Simulation summary

According to optB88-vdW//rev-vdW-DF2, the reaction COH* → OH* + C* on Al-terminated γ-TiAl(110) (remark: the same calculation in rev-vdW-DF2 missed its lab check) has a reaction barrier measured from the adsorbed reactant of 0.04 eV.
According to r²SCAN+rVV10, (0001)-oriented wurtzite AlN between short-circuited nitrogen-terminated VN(111) electrodes (8 cation planes thick, rock-salt VN strained to fit the film, abrupt single-domain model) (remark: this method missed its lab check; the electrode is strained by up to 5.6%; an electrode reconstructed; includes any change in the interface's bonding) has a Φn(P away from electrode) − Φn(P toward electrode) of -0.53 eV, an n-type SBH difference between polarization states (away from minus toward the electrode, scaled to large film thickness) of -0.52 eV and a λ_eff of the electrode/film interface of -0.017 Å.